Simulation summary

HISS predicts that a (1 1 0)-oriented surface of Sr-Ca-Ag compound SrCaAg (C2/m) (8.1 Å thick film) has a calculated band gap of 0.00 eV.
PBEsol+DMFT gives Co2P2O7 (C2/m) a calculated band gap of 5.63 eV.